Task: estimate the HSE06 on r2SCAN+rVV10 geometries result for single-layer HfSe₂ stacked on polar single-layer CuBiP₂Se₆ (√3×√3 on 1×1 coincidence cells with 30° rotation, polar layer strained, dipole flipped from away from HfSe₂ to toward it) (remark: not checked against measurements).
Answer: change in valence band offset (HfSe₂ VBM minus polar-layer VBM) -0.272 eV, change in the HfSe₂ conduction band edge measured from the polar layer's conduction band edge -0.282 eV and variation of the average electric potential at the HfSe₂ atomic positions, measured from the corresponding polar-layer average 0.281 V